1T-PtSe2 was studied in r²SCAN+D3(BJ) (remark: without LO-TO splitting), where its highest optical phonon frequency at Γ equals 228 cm⁻¹.

InB2P2As [No. 119] was studied in PBEsol (remark: doubtful), where its DOS near EF (about ±0.2 eV) equals 0.037 states/eV per atom.

ZrPtSi2 [No. 31] was studied in MACE-MPA-0 (machine-learned potential), where its atomic volume equals 15.7 Å³ per atom.

Within PBE+D3(BJ), In2CS [P3m1] is found to have an atomic volume of 21.2 Å³ per atom.